When Ba$_{3}$Nb$_{4}$O$_{15}$Ti (Pc) is calculated with r2SCAN meta-GGA, the electron effective mass along a is 0.56 m0, the electron effective mass m$_{e}$* along the c direction is 4.7 m0 and the b-axis electron effective mass is 6.4 m0.
We ran r2SCAN+rVV10 on GeS$_{4}$SmTl (P2$_{1}$/m) and found that its b-axis electron effective mass is 0.52 m0, its electron effective mass m$_{e}$* at 17° from a is 0.55 m0 and its electron effective mass at 17° from the normal to the ab plane is 1.6 m0.
When tritin tetraoxide (Pbam) is calculated with r2SCAN meta-GGA, the electron effective mass m$_{e}$* along the c direction is 0.31 m0, the b-axis electron effective mass is 0.78 m0 and the electron effective mass along a is 1.6 m0.
We ran r2SCAN meta-GGA on SrGa2P2 (P2/m) and found that its b-axis electron effective mass is 0.14 m0, its electron effective mass m$_{e}$* at 2° from a is 0.89 m0 and its electron effective mass at 2° from the normal to the ab plane is 1.6 m0.
We ran r2SCAN+rVV10 on FNpS$_{2}$Tl (P2$_{1}$/m) and found that its b-axis electron effective mass is 3.3 m0 and its electron effective mass m$_{e}$* along the c direction is 24 m0.
When C$_{14}$H$_{10}$ClNO$_{2}$ (Cc) is calculated with r2SCAN+rVV10, the conduction-band effective mass 3° off the bc-plane normal is 6.2 m0 and the electron effective mass at 3° from the c axis is 35 m0.
When Cu$_{4}$KMgO$_{13}$V$_{3}$ (P2$_{1}$/m) is calculated with r2SCAN meta-GGA, the electron effective mass along a is 6.2 m0.
When Cl$_{6}$KVY (P$\bar{3}$1c) is calculated with r2SCAN+U+rVV10, the ab-plane effective electron mass is 4.2 m0 and the electron effective mass m$_{e}$* along the c direction is 21 m0.